First-principles data

According to transition-state theory on ωB97M-V//r2SCAN+rVV10, the reaction toluidine → C7H8N* + H* (by N-H scission, opening one of the surface's Si-N bonds; toluidine = p-toluidine) on amorphous Si3N4 with 4.3 NH2 and 4.3 NH per nm² (1.16 nm² cell, gas at 10 Pa) (remark: r2SCAN+rVV10 missed its lab check on sticking probabilities; its edge-sharing tetrahedra may be unusually reactive; one patch of a glass that a learned potential made; the slab has a lower form) has an Arrhenius activation energy of the surface reaction starting from the adsorbed state at 250 °C of 1.59 eV, a decadic logarithm of the rate coefficient in s⁻¹ for reaction out of the adsorbed state at 250 °C of -3.3, a log10(k_rev/s⁻¹) at 250 °C of -6.4 and a log10 of the reactive uptake coefficient at 250 °C of -13.3.
According to transition-state theory on ωB97M-V//r2SCAN+rVV10, the reaction Mo(cht)(CO)3 → Mo(cht)(CO)2* + CO (Mo(cht)(CO)3 = tricarbonyl(cycloheptatriene)molybdenum) at a full inhibitor layer of bis(dimethylamino)dimethylsilane (bound by SiMe2(NMe2)2 + H* → SiC4H12N* + C2H7N; 2.1 per nm²), less one molecule per cell, on amorphous SiO2 surface with an OH density of 4.1 nm⁻² (10 Pa gas pressure, 1.45 nm² cell) (remark: not checked against measurements; a lower path may exist; an unconfirmed saddle; one patch of a glass that a learned potential made; the reference layer relaxed to a lower form; the slab has a lower form; with estimated vibrations) has an Arrhenius activation energy of the surface reaction starting from the adsorbed state at 250 °C of 1.48 eV, a decadic logarithm of the rate coefficient in s⁻¹ for reaction out of the adsorbed state at 250 °C of -1.5, a log10(k_rev/s⁻¹) at 250 °C of 8.9 and a log10 of the reactive uptake coefficient at 250 °C of -12.1.
According to transition-state theory on rev-vdW-DF2//r2SCAN+rVV10, the reaction Hhfac → C5HF6O2* + H* (by C-H scission; Hhfac = hexafluoroacetylacetone (enol)) on pristine Ru(0001) (10 Pa gas pressure, 1.01 nm² cell) (remark: this method missed its lab check on sticking probabilities) has an Arrhenius activation energy of the surface reaction starting from the adsorbed state at 250 °C of 0.59 eV, a decadic logarithm of the rate coefficient in s⁻¹ for reaction out of the adsorbed state at 250 °C of 8.2, a log10(k_rev/s⁻¹) at 250 °C of 6.9 and a log10 of the reactive uptake coefficient at 250 °C of 0.0.
According to transition-state theory on rev-vdW-DF2//r2SCAN+rVV10, the reaction [C4H9N]H* + Ru(EtCp)2 → [C4H9N]Ru(EtCp)* + EtCpH (Ru(EtCp)2 = bis(ethylcyclopentadienyl)ruthenium) at a full inhibitor layer of butylamine (bound by BuNH2 → C4H10N* + ½ H2; 5.6 per nm²), less one molecule per cell, on bare TiN(100) slab (10 Pa gas pressure, 1.78 nm² cell) (remark: not checked against measurements; a lower path may exist; from a constrained structure, not a true saddle; with estimated vibrations) has an Arrhenius activation energy of the surface reaction starting from the adsorbed state at 250 °C of 6.31 eV, a decadic logarithm of the rate coefficient in s⁻¹ for reaction out of the adsorbed state at 250 °C of -47.3 and a log10 of the reactive uptake coefficient at 250 °C of -59.1.
According to transition-state theory on rev-vdW-DF2//r2SCAN+rVV10, the reaction Ru(tmm)(CO)3 → C7H5O3Ru* + H* (by C-H scission; Ru(tmm)(CO)3 = tricarbonyl(trimethylenemethane)ruthenium) at a full inhibitor layer of butylphosphonic acid (bound by BuPO3H2 → PC4H10O3* + ½ H2; 5.4 per nm²), less one molecule per cell, on pristine W(110) (10 Pa gas pressure, 1.48 nm² cell) (remark: not checked against measurements; an unconfirmed saddle; the reference layer relaxed to a lower form; with estimated vibrations) has an Arrhenius activation energy of the surface reaction starting from the adsorbed state at 250 °C of 1.82 eV, a decadic logarithm of the rate coefficient in s⁻¹ for reaction out of the adsorbed state at 250 °C of -7.2, a log10(k_rev/s⁻¹) at 250 °C of 11.1 and a log10 of the reactive uptake coefficient at 250 °C of -22.5.
According to transition-state theory on r2SCAN+rVV10, the reaction O-H* + BuCN → O-(BuCN·H)* (BuCN = pentanenitrile) on amorphous HfO2 surface with an OH density of 6.7 nm⁻² (10 Pa gas pressure, 1.19 nm² cell) (remark: this method missed its lab check on sticking probabilities; one patch of a glass that a learned potential made) has an Arrhenius activation energy of the surface reaction starting from the adsorbed state at 250 °C of 1.24 eV, a log10 of the forward prefactor in s⁻¹ at 250 °C, with the adsorbed state as the initial state of 10.6, a decadic logarithm of the rate coefficient in s⁻¹ for reaction out of the adsorbed state at 250 °C of -1.4, a log10(k_rev/s⁻¹) at 250 °C of 0.2 and a log10 of the forward turnover frequency in s⁻¹ at 250 °C, neglecting the reverse reaction of -4.4.